DFT results

a free-standing (101) film of 8 cation layers cut from polar orthorhombic (Pca21) HfO2, polar axis c, with 1 NH3 taken up on each face per 36 Å² cell by r2SCAN+rVV10 (remark: the same calculation in HSE06 missed its lab check; it may have no barrier to the lower form; sensitive to the arrangement of H; only metastable; the k-mesh can miss a band edge) → ionization energy (IE) from the bulk VBM at the face with positive polarization charge 5.44 eV, E_vac − E_VBM(bulk) at the negative polar surface 7.69 eV
unsupported 12-cation-layer (101) slab cleaved from ferroelectric o-ZrO2 (Pca21), polarization along c, 1 F⁻ adsorbed on the positive surface and 1 O replaced by F on the negative surface per 37 Å² cell by r2SCAN+rVV10 (remark: the same calculation in HSE06 missed its lab check; the k-mesh can miss a band edge) → ionization energy (IE) from the bulk VBM at the face with positive polarization charge 6.84 eV, E_vac − E_VBM(bulk) at the negative polar surface 7.38 eV
freestanding anatase (I41/amd) TiO2 (110) slab with 12 cation layers, before adsorption by r2SCAN+rVV10 (remark: not checked against measurements; the k-mesh can miss a band edge) → average ionization potential of the two surfaces 7.28 eV, depth of the conduction band minimum below the vacuum level, averaged over both faces 4.55 eV, calculated Eg (counting any surface states) 2.7 eV
a free-standing (001) film of 6 cation layers cut from tetragonal (P42/nmc) Hf0.5Zr0.5O2, indexed on a 3.6 × 3.6 × 5.2 Å cell, Hf and Zr in alternate planes, with 1 × (O replaced by NH) on each face per 26 Å² cell by HSE06 on r2SCAN+rVV10 geometries (remark: not checked against measurements; sensitive to the arrangement of H; the k-mesh can miss a band edge) → average ionization potential of the two surfaces 6.33 eV, depth of the conduction band minimum below the vacuum level, averaged over both faces 2.21 eV, calculated Eg (counting any surface states) 4.1 eV
unsupported 6-cation-layer (001) slab cleaved from ferroelectric o-HfO2 (Pca21), polar axis c, 1×2 cell, with 2 × (OH⁻ added on the positive face and H⁺ added on the negative face), doped with 1 Y for Hf and 1 interstitial H per 52 Å² cell, dopants in the outermost cation layer at the polarization's positive face by one-shot HSE06 on r2SCAN+rVV10 orbitals and geometries (remark: not checked against measurements; sensitive to the arrangement of H; the k-mesh can miss a band edge) → surface ionization energy at the positive end of the polarization 7.04 eV, ionization potential of the negatively polarized surface 6.52 eV, electron affinity χ of the positively poled surface 1.84 eV, depth of the conduction band minimum below the vacuum level of the negative polar face 1.32 eV, calculated Eg (counting any surface states) 5.2 eV
unsupported (01-12) slab of corundum-type α-Ga2O3 (space group R-3c) containing 8 cation layers, indices for (a, b, c) = (5.0, 5.0, 13.4) Å, 3 H2O(ads) per 27 Å² on each side by r2SCAN+rVV10 (remark: not checked against measurements; some molecules are loosely bound and turn easily; sensitive to the arrangement of H; the k-mesh can miss a band edge) → average ionization potential of the two surfaces 7.91 eV, depth of the conduction band minimum below the vacuum level, averaged over both faces 4.46 eV, calculated Eg (counting any surface states) 3.5 eV
a free-standing (10-10) film of 8 cation layers cut from wurtzite (P63mc) ZnO, bare by one-shot HSE06 on r2SCAN+rVV10 orbitals and geometries (remark: not checked against measurements; the k-mesh can miss a band edge) → average ionization potential of the two surfaces 7.01 eV, depth of the conduction band minimum below the vacuum level, averaged over both faces 4.61 eV, calculated Eg (counting any surface states) 2.4 eV